When NbMoGe4 (C2/m) is calculated with r2SCAN, the cell length a is 8.998 angstrom, the lattice constant b is 3.346 angstrom, the lattice parameter c is 6.715 angstrom, the D$_{calc}$ is 8.483 g cm⁻³, the mean NN distance is 2.718 angstrom and the interaxial angle β in the conventional cell is 111.8 deg.

We ran r2SCAN on Mo incorporated on the Fe sublattice ($\mathrm{Mo_{Fe}}$) (site 1 of 2) in tetragonal Ni$_{15}$Fe$_{4}$Mn (P4/mmm, #123) (dopant: Mo, 25%) and found that its cell length a is 3.539 angstrom, its lattice parameter c is 17.71 angstrom, its doped-site bond distance d$_{avg}$, averaged over the 12 nearest neighbours is 2.521 angstrom and its volume change per atom is 1.651 %.

We ran r2SCAN on Y incorporated on the Ba sublattice ($\mathrm{Y_{Ba}}$) in hexagonal GaBaBO$_{3}$F$_{2}$ (P6$_{3}$/m, #176) (1-in-6 replacement) and found that its cell length a is 4.885 angstrom, its lattice parameter c is 9.664 angstrom, its doped-site bond distance d$_{avg}$, averaged over the 12 nearest neighbours is 2.752 angstrom and its volume change per atom is 0.334 %.

We ran r2SCAN on hexagonal Ir$_{3}$Cr (P6$_{3}$/mmc, #194) and found that its cell length a is 5.411 angstrom, its lattice parameter c is 4.314 angstrom, its D$_{calc}$ is 19.08 g cm⁻³, its mean NN distance is 2.656 angstrom and its smallest interatomic separation is 2.656 angstrom.

We ran r2SCAN on cubic La$_{3}$CSb (Pm$\bar{3}$m, #221) and found that its cell length a is 5.187 angstrom.

We ran r2SCAN on boron on the zinc site (site 2 of 2) in tetragonal BeZn$_4$S$_5$ (I-4m2) (1-in-20 replacement) and found that its cell length a is 3.706 angstrom, its lattice parameter c is 26.46 angstrom, its doped-site bond distance d$_{avg}$, averaged over the 4 nearest neighbours is 1.988 angstrom and its volume change per atom is -1.685 %.

We ran r2SCAN on W incorporated on the Mo sublattice ($\mathrm{W_{Mo}}$) in monoclinic Mo$_{2}$ZrO$_{8}$ (C2/c, #15) (1-in-8 replacement) and found that its cell length a is 11.51 angstrom, its lattice constant b is 7.899 angstrom, its lattice parameter c is 7.480 angstrom, its doped-site bond distance d$_{avg}$, averaged over the 5 nearest neighbours is 1.876 angstrom and its volume change per atom is -0.070 %.

We ran r2SCAN on In incorporated on the Sn sublattice ($\mathrm{In_{Sn}}$) (site 1 of 3) in tetragonal Sn$_{7}$Fe$_{5}$ (I4mm, #107) (1-in-21 replacement) and found that its cell length a is 8.487 angstrom, its lattice parameter c is 6.573 angstrom, its doped-site bond distance d$_{avg}$, averaged over the 5 nearest neighbours is 2.798 angstrom and its volume change per atom is 0.116 %.

When Bi incorporated on the Mg sublattice ($\mathrm{Bi_{Mg}}$) (site 3 of 3) in monoclinic Cd$_{3}$Mg$_{3}$S$_{5}$Se (Pm, #6) (1-in-6 replacement) is calculated with r2SCAN, the cell length a is 7.267 angstrom, the lattice constant b is 4.112 angstrom, the lattice parameter c is 10.22 angstrom, the doped-site bond distance d$_{avg}$, averaged over the 4 nearest neighbours is 2.820 angstrom and the volume change per atom is 3.581 %.

We ran r2SCAN on Se incorporated on the As sublattice ($\mathrm{Se_{As}}$) in tetragonal Ga$_{2}$In$_{3}$P$_{4}$As (I$\bar{4}$m2, #119) (1-in-5 replacement) and found that its cell length a is 4.072 angstrom, its lattice parameter c is 29.12 angstrom, its doped-site bond distance d$_{avg}$, averaged over the 4 nearest neighbours is 2.703 angstrom and its volume change per atom is 0.860 %.

When Hf incorporated on the Zr sublattice ($\mathrm{Hf_{Zr}}$) in monoclinic IrTiZr (C2/m, #12) (1-in-12 replacement) is calculated with r2SCAN, the cell length a is 8.978 angstrom, the lattice constant b is 5.370 angstrom, the lattice parameter c is 5.506 angstrom, the doped-site bond distance d$_{avg}$, averaged over the 16 nearest neighbours is 3.136 angstrom and the volume change per atom is -0.159 %.

When As incorporated on the C sublattice ($\mathrm{As_{C}}$) in cubic Sc$_{4}$C$_{3}$ (I$\bar{4}$3d, #220) (1-in-12 replacement) is calculated with r2SCAN, the cell length a is 7.319 angstrom, the doped-site bond distance d$_{avg}$, averaged over the 4 nearest neighbours is 2.525 angstrom and the volume change per atom is 4.841 %.

We ran r2SCAN on Nb6PtGe (Pm-3) and found that its cell length a is 5.161 angstrom.

When Zr incorporated on the Ru sublattice ($\mathrm{Zr_{Ru}}$) in tetragonal RuSrO$_{3}$ (I4/mcm, #140) (1-in-8 replacement) is calculated with r2SCAN, the cell length a is 5.559 angstrom, the lattice parameter c is 7.992 angstrom, the doped-site bond distance d$_{avg}$, averaged over the 6 nearest neighbours is 2.048 angstrom and the volume change per atom is 1.805 %.

We ran r2SCAN on Sb incorporated on the Cr sublattice ($\mathrm{Sb_{Cr}}$) in cubic Cr$_{2}$Ti (Fd$\bar{3}$m, #227) (1-in-16 replacement) and found that its cell length a is 6.893 angstrom, its doped-site bond distance d$_{avg}$, averaged over the 6 nearest neighbours is 2.574 angstrom and its volume change per atom is 3.049 %.

We ran r2SCAN on W incorporated on the Cu sublattice ($\mathrm{W_{Cu}}$) in L10 CuAu (P4/mmm, #123) (1-in-16 replacement) and found that its cell length a is 2.910 angstrom, its lattice parameter c is 3.470 angstrom, its doped-site bond distance d$_{avg}$, averaged over the 12 nearest neighbours is 2.771 angstrom and its volume change per atom is 1.174 %.

When orthorhombic TaNaO$_{3}$ (Cmcm, #63) is calculated with r2SCAN, the cell length a is 7.723 angstrom, the lattice constant b is 7.807 angstrom and the lattice parameter c is 7.823 angstrom.

When Se incorporated on the Te sublattice ($\mathrm{Se_{Te}}$) in tetragonal TaSiTe (P4/nmm, #129) (1-in-8 replacement) is calculated with r2SCAN+rVV10, the cell length a is 3.504 angstrom, the lattice parameter c is 10.09 angstrom, the doped-site bond distance d$_{avg}$, averaged over the 4 nearest neighbours is 2.719 angstrom and the volume change per atom is -1.257 %.

When trigonal CrMo$_{2}$NbC$_{2}$ (P3m1, #156) is calculated with r2SCAN, the cell length a is 3.029 angstrom and the lattice parameter c is 9.219 angstrom.

We ran r2SCAN on orthorhombic Ga$_{3}$InAs$_{2}$Sb$_{2}$ (Pmm2, #25) and found that its cell length a is 4.233 angstrom, its lattice constant b is 8.520 angstrom and its lattice parameter c is 6.023 angstrom.

We ran r2SCAN on Lu substituting for Ca in orthorhombic CaTiO3 (Pnma) (1 in 8) and found that its cell length a is 5.467 angstrom, its lattice constant b is 7.618 angstrom, its lattice parameter c is 5.343 angstrom, its doped-site bond distance d$_{avg}$, averaged over the 8 nearest neighbours is 2.397 angstrom and its volume change per atom is -0.143 %.

We ran HSE06 on As incorporated on the N sublattice ($\mathrm{As_{N}}$) in beta-TaNO (P2$_{1}$/c, #14) (1-in-16 replacement) and found that its cell length a is 5.012 angstrom, its lattice constant b is 5.073 angstrom, its lattice parameter c is 5.237 angstrom, its doped-site bond distance d$_{avg}$, averaged over the 4 nearest neighbours is 2.428 angstrom and its volume change per atom is 3.150 %.

When tetragonal PtRh$_{2}$ (I4/mmm, #139) is calculated with r2SCAN, the cell length a is 2.715 angstrom, the lattice parameter c is 11.59 angstrom, the D$_{calc}$ is 15.58 g cm⁻³, the mean NN distance is 2.674 angstrom and the smallest interatomic separation is 2.653 angstrom.

When rhombohedral Al$_{3}$InP$_{2}$As$_{2}$ (R3m, #160) is calculated with HSE06, the cell length a is 4.020 angstrom, the lattice parameter c is 39.37 angstrom, the D$_{calc}$ is 3.684 g cm⁻³, the mean NN distance is 2.415 angstrom and the smallest interatomic separation is 2.356 angstrom.

We ran r2SCAN on Sb incorporated on the Sn sublattice ($\mathrm{Sb_{Sn}}$) (4-fold site) in monoclinic Sn$_{2}$Ir$_{2}$Mg (P2/c, #13) (1-in-12 replacement) and found that its cell length a is 4.321 angstrom, its lattice constant b is 9.768 angstrom, its lattice parameter c is 6.210 angstrom, its doped-site bond distance d$_{avg}$, averaged over the 4 nearest neighbours is 2.656 angstrom and its volume change per atom is 0.171 %.

We ran PBEsol on monoclinic ordered MgS$_{0.25}$Te$_{0.75}$ (Cm, #8) and found that its cell length a is 7.624 angstrom, its lattice constant b is 4.405 angstrom, its lattice parameter c is 14.71 angstrom, its D$_{calc}$ is 3.494 g cm⁻³, its mean NN distance is 2.652 angstrom and its mean separation ⟨d⟩ between magnesium and its 4 closest neighbors is 2.709 angstrom.

We ran r2SCAN on orthorhombic SnAu$_{2}$Ba$_{2}$ (Immm, #71) and found that its cell length a is 4.842 angstrom, its lattice constant b is 6.563 angstrom, its lattice parameter c is 9.601 angstrom, its D$_{calc}$ is 8.570 g cm⁻³, its mean NN distance is 3.115 angstrom and its smallest interatomic separation is 2.885 angstrom.

We ran r2SCAN on trigonal AlNiSc (P31m, #157) and found that its cell length a is 6.880 angstrom and its lattice parameter c is 3.450 angstrom.

When RbLiBr2 (Immm) is calculated with HSE06, the cell length a is 4.328 angstrom, the lattice constant b is 7.591 angstrom, the lattice parameter c is 15.64 angstrom, the D$_{calc}$ is 3.261 g cm⁻³, the mean NN distance is 2.766 angstrom and the smallest interatomic separation is 2.506 angstrom.

We ran r2SCAN on rhombohedral NiCo$_{2}$Fe$_{2}$ (R3m, #160) and found that its cell length a is 2.510 angstrom, its lattice parameter c is 30.80 angstrom, its D$_{calc}$ is 8.547 g cm⁻³, its mean NN distance is 2.498 angstrom and its smallest interatomic separation is 2.489 angstrom.

When Y substituting for La (12-fold site) in La2Zn2Al3 (Cmcm) (25% Y) is calculated with r2SCAN, the cell length a is 4.513 angstrom, the lattice constant b is 19.28 angstrom, the lattice parameter c is 7.157 angstrom, the doped-site bond distance d$_{avg}$, averaged over the 12 nearest neighbours is 3.208 angstrom and the volume change per atom is -3.044 %.

We ran r2SCAN on Ag incorporated on the Au sublattice ($\mathrm{Ag_{Au}}$) in orthorhombic AuSr$_{2}$Ge$_{3}$ (Fmmm, #69) (1-in-4 replacement) and found that its cell length a is 8.663 angstrom, its lattice constant b is 9.286 angstrom, its lattice parameter c is 14.96 angstrom, its doped-site bond distance d$_{avg}$, averaged over the 3 nearest neighbours is 2.529 angstrom and its volume change per atom is 0.173 %.